Q: What does PBE give for a fcc indium(0 0 1) slab (12.0-Å-thick slab)?
A: The surface energy γ is 0.33 J/m².
Experimentally, In (I4/mmm) has a mean surface energy of 0.674 J/m² (high temperature, near melting point).

Task: estimate the LDA result for Pb substituting for Ti (site 2 of 2) in CaTi2S4 (P2/m) (12.5% Pb).
Answer: N(E) within ~0.4 eV of E_F 0.509 states/eV per atom